| compound | symmetry | theory | optical reflectivity R at 450 nm [%] | optical reflectivity R at 550 nm [%] | optical reflectivity R at 633 nm [%] | optical reflectivity R at 650 nm [%] |
|---|---|---|---|---|---|---|
| HfNbAl | Imma, no. 74 | r2SCAN meta-GGA | 56 | 57 | 58 | 58 |
| Ba4Pd3Cu | Pmm2 | r2SCAN meta-GGA | 40 | 43 | 41 | 41 |
| Mg₈Au₂Ga₃ | Cmmm, no. 65 | r2SCAN meta-GGA | 65 | 73 | 77 | 77 |
| La₂Mg₄PdCu | Amm2, no. 38 | r2SCAN meta-GGA | 63 | 66 | 66 | 65 |